a mean-field microkinetic model on RPBE//rev-vdW-DF2 (worse than guessing on published processes) predicts that thermal atomic layer deposition of TiN from TiBr$_{4}$, followed by NH$_{3}$ and then H$_{2}$, on the mixed N/Ti-terminated TiN(100) surface (doses: 10 Pa for 2 s then 100 Pa for 10 s then 100 Pa for 10 s, with 5 s purges) (remark: this model missed its lab check; the model lacks some of a nitride's states, so a lack of growth may be false; no growth of TiN; that may be false, as this functional puts deposition too far uphill) has a net N deposition per ALD cycle at 100 °C of 0.00 atoms/nm², a net Ti deposition per ALD cycle at 100 °C of 0.00 atoms/nm², a net N deposition per ALD cycle at 200 °C of 0.00 atoms/nm², a net Ti deposition per ALD cycle at 200 °C of 0.00 atoms/nm², a net N deposition per ALD cycle at 300 °C of 0.00 atoms/nm² and a net Ti deposition per ALD cycle at 300 °C of 0.00 atoms/nm².